Computed values

gaseous TaBr(CO)4
functional: ωB97X-D3(BJ)
dipole moment μ: 0.28 D

a-Ga-Zn-O (cation ratio Ga:Zn = 1:2), Zn atom (bonded to 4 O; 3.72 Å from the defect) at interstitial H (charge -1; as H on metal; nearest metals Zn at 1.6 Å, Zn at 1.6 Å, Ga at 3.0 Å, Zn at 3.5 Å and Zn at 3.6 Å)
functional: HSE06 on r2SCAN geometries
remark: such values missed their lab check; a learned potential made the glass; usually not the lowest form at this charge; includes a lasting rearrangement of the glass
⁶⁷Zn NMR quadrupolar coupling parameter C_Q: 16.7 MHz

3C-carborundum in F-43m, iron-for-silicon substitution, M_tot = 4 μ_B at q = 0, M_tot = 5 μ_B at q = -1
functional: DD-r2SCAN
remark: such values missed their lab check
lattice relaxation energy in charge state 0, starting from the relaxed structure of charge state -1: 0.28 eV
S_HR in charge state 0, from the geometry of charge state -1: 3.7
effective vibrational quantum ħΩ at charge 0 along the generalized coordinate Q between charge states 0 and -1: 65 meV
lattice relaxation energy in charge state -1, starting from the relaxed structure of charge state 0: 0.30 eV
S_HR in charge state -1, from the geometry of charge state 0: 3.8
effective vibrational quantum ħΩ at charge -1 along the generalized coordinate Q between charge states 0 and -1: 69 meV

m-hafnium dioxide, complex of a sulfur-for-oxygen substitution and a tungsten-for-hafnium substitution, charge +1, spin 1/2, on the O site with 4 Hf at a mean 2.20 Å, about C1 symmetry, nucleus: Hf with 7 O at 2.03 to 2.25 Å, 3.27 Å from the atom with the most spin, mean of 2 alike
functional: r2SCAN on HSE06 geometries
remark: hardly checked against measurements for such a metal; the isotropic part lacks core polarization
isotropic hyperfine coupling constant of ¹⁷⁷Hf: 8.66 MHz
¹⁷⁷Hf anisotropic hyperfine parameter b (A∥ = a + 2b): 0.68 MHz